{"formula": "SiH4(ads) on freestanding ML-MoSe2", "case": "coverage 0.66 × 10¹⁴ cm⁻², molecular state", "xc": "r²SCAN+rVV10", "closest nonbonded contact between adsorbate Si and surface Se [Å]": 3.56, "largest Δr(Si–H) upon adsorption [Å]": 0.002}